{"formula": "monoclinic WO₃", "sg": "P2₁/c", "case": "Co_W defect (site 1 of 2), 1-in-8 replacement", "xc": "PBEsol", "substitutional energy [eV]": 8.97}
{"formula": "Se2Cl", "sg": "C2/m", "case": "Te substituting for Se (3-fold site), 1 in 24", "xc": "r2SCAN+D4+SOC", "remark": "doubtful: it includes the strain energy of another functional's geometry", "substitutional energy [eV]": -0.23}
{"formula": "IrCo₁₄Ni", "sg": "P4/mmm", "case": "Ga_Co defect (site 5 of 5), 1-in-28 replacement", "xc": "MACE-MPA-0 (machine-learned potential)", "substitutional energy [eV]": -0.45}
{"formula": "La₃Cu₃Bi₄", "sg": "I4̄3d", "case": "Se_Bi defect, 1-in-16 replacement", "xc": "r2SCAN+D3(BJ)", "remark": "doubtful", "substitutional energy [eV]": -0.61}
{"formula": "PbN₂S₂", "sg": "P2₁2₁2₁", "case": "Cl_S defect (1-fold site), 1-in-16 replacement", "xc": "LDA", "remark": "doubtful: the cell isn't fully relaxed", "substitutional energy [eV]": 0.69}
{"formula": "Ga₃Al₃P₅As", "sg": "P2", "case": "Zn_Al defect (next to 1 As and 3 P), 1-in-6 replacement", "xc": "LDA", "remark": "doubtful: it includes the strain energy of another functional's geometry", "substitutional energy [eV]": 1.39}
{"formula": "Mg₃Nb₆O₁₁", "sg": "P3̄m1", "case": "Zn_Mg defect (4-fold site), 1-in-6 replacement", "xc": "SevenNet-l3i5+D3(BJ) (machine-learned potential)", "substitutional energy [eV]": 2.78}
{"formula": "Hf5TiN6", "sg": "P-6m2", "case": "Sn substituting for Ti, 1 in 4", "xc": "r²SCAN", "substitutional energy [eV]": 6.72}
{"formula": "Cr3Si-type V₃Ni", "case": "Bi_Ni defect, 1-in-8 replacement", "xc": "HSE06", "substitutional energy [eV]": 1.97}
{"formula": "Cu2BiO4", "sg": "C2/c", "case": "Sn substituting for Bi, 1 in 4", "xc": "PBEsol", "remark": "doubtful: it relaxed to a cell whose proportions differ from the given one's by over 8%", "substitutional energy [eV]": -0.83}
{"formula": "ZnIn2", "sg": "Fm-3m", "case": "Ag substituting for In, 1 in 16", "xc": "TM", "remark": "doubtful: it includes the strain energy of another functional's geometry", "substitutional energy [eV]": 0.21}
{"formula": "Ga₂Al₄AsSb₅", "sg": "P3m1", "case": "Si_Al defect (site 2 of 4), 1-in-16 replacement", "xc": "PBEsol", "substitutional energy [eV]": 1.19}
{"formula": "Cd4Zn2STe5", "sg": "Cm", "case": "Se substituting for Te (site 1 of 5), 1 in 15", "xc": "N12", "remark": "doubtful: it includes the strain energy of another functional's geometry", "substitutional energy [eV]": -0.41}
{"formula": "TaMoCN", "sg": "P3̄m1", "case": "P_C defect, 1-in-8 replacement", "xc": "BLYP", "remark": "doubtful: it includes the strain energy of another functional's geometry", "substitutional energy [eV]": 0.60}
{"formula": "Pd₂Si", "sg": "Fm3̄m", "case": "As_Si defect, 1-in-8 replacement", "xc": "AM05", "remark": "doubtful: it includes the strain energy of another functional's geometry", "substitutional energy [eV]": 1.25}
{"formula": "Au5Al2", "sg": "P-1", "case": "Zn substituting for Al, 1 in 8", "xc": "MACE-MPA-0 (machine-learned potential)", "substitutional energy [eV]": 0.44}
{"formula": "GeGa₄Se₇", "sg": "Pc", "case": "Cl_Se defect (site 2 of 7), 1-in-28 replacement", "xc": "PBEsol", "remark": "doubtful", "substitutional energy [eV]": 0.82}
{"formula": "YAgZrS₄", "sg": "Imma", "case": "I_S defect (next to 1 Ag, 2 Y and 1 Zr), 1-in-16 replacement", "xc": "HSE06", "remark": "doubtful: it includes the strain energy of another functional's geometry", "substitutional energy [eV]": 1.13}
{"formula": "scheelite-type HfGeO₄", "case": "Pb_Ge defect, 1-in-4 replacement", "xc": "r2SCAN+rVV10", "substitutional energy [eV]": 3.61}
{"formula": "Ta4W5", "sg": "I4/mmm", "case": "Nb substituting for W (next to 8 W), 1 in 15", "xc": "r²SCAN", "substitutional energy [eV]": 0.07}
{"formula": "Zr2TiGeO8", "sg": "P2", "case": "Sb substituting for Ge, 1 in 4", "xc": "WC", "remark": "doubtful: it includes the strain energy of another functional's geometry", "substitutional energy [eV]": 1.84}
{"formula": "LiScHf₂O₆", "sg": "R3", "case": "Cd_Li defect, 1-in-4 replacement", "xc": "PBEsol", "substitutional energy [eV]": 4.38}
{"formula": "LaCoH₆", "sg": "R3̄m", "case": "Zr_La defect, 1-in-4 replacement", "xc": "PET-OMat-S+D3(BJ) (machine-learned potential)", "substitutional energy [eV]": 2.49}
{"formula": "In₃Al₃P₅Sb", "sg": "P3m1", "case": "Pb_Al defect (site 2 of 3), 1-in-12 replacement", "xc": "PET-OMAD-S (machine-learned potential)", "substitutional energy [eV]": 1.71}